First-principles data

| Compound | Space group | Case | Functional | Remark | Result |
|---|---|---|---|---|---|
| BaSc2HfO6 | Pmc2_1, no. 26 | F_O center (site 3 of 4), 8.33% F-doped | r2SCAN meta-GGA | - | calculated width of the largest electronic gap close to EF 4.207 eV; calculated energy separation between the highest filled and lowest empty states 0.000 eV |
| YFe6Ga6 | Immm | neutral Y-on-Fe antisite (site 2 of 2), 26-atom cell, from the pure elements | SOGGA | doubtful: it includes the strain energy of another functional's geometry | E_form 2.6 eV |
| CuZnOS | P3m1 | (11-20) surface, 8.3 Å film | r2SCAN meta-GGA | doubtful: it includes the strain energy of another functional's geometry | specific surface energy 0.6 J/m2 |
| Ca5InGa2 | Fmmm | neutral In-on-Ca antisite (14-fold site), 32-atom cell | r2SCAN meta-GGA | - | electronic DOS in a window of about ±0.4 eV centered on the Fermi energy 0.658 states/eV per atom |
| TaW5(100) slab | C2/m, no. 12 | 14.3 Å thick | r2SCAN meta-GGA | - | specific surface energy 4.3 J/m2 |
| Ba5Sr2 | R-3m | (11-20) surface, 6.8 Å film | r2SCAN+D4 | - | specific surface energy 0.4 J/m2 |
| EuC2 (europium dicarbide) | I4/mmm, no. 139 | (100) surface, 9.5 Å thick | HSE06 hybrid DFT | - | calculated energy band gap 0.0 eV |
| YRh3P | I4mm, no. 107 | Pt_Rh center (12-fold site), substitution level 1/15 | HSE06 hybrid DFT | - | substitution energy -0.3 eV |